Compound & Case & Method & Remark & top of the valence band relative to that in the wurtzite film after aligning at the anion sites [eV] & Lowest unoccupied eigenvalue with the wurtzite film's set to zero (anion alignment) [eV] \\
\hline
layered hexagonal (held flat) ZnO with Be on 25% of the cation sites & clamped to the wurtzite phase's (0001) plane at +2% biaxial strain, one quasi-random Zn36Be12O48 cell & HSE06 on r²SCAN+rVV10 geometries & not checked against measurements & 0.06 & 0.18 \\